Calculated properties

a mean-field microkinetic model on r2SCAN+rVV10//rev-vdW-DF2 (worse than guessing on published processes) run on thermal ALD of Ir on Ir(211) from Ir(hfac)(CO)2, then NH3, doses: 10 Pa for 2 s then 100 Pa for 10 s, with 5 s purges, hfac: hexafluoroacetylacetonate (remark: this model missed its lab check; every site acts as a step edge in the model; the precursor already loosens a ligand as it lands; the model has no sink for the precursor's carbon, so any that stays limits growth; no growth of Ir, with solid C favoured; that may be false, as this functional puts deposition too far uphill) finished: net growth per cycle (GPC) of Ir at 100 °C = 0.0056 atoms/nm², net growth per cycle (GPC) of Ir at 200 °C = 0.061 atoms/nm²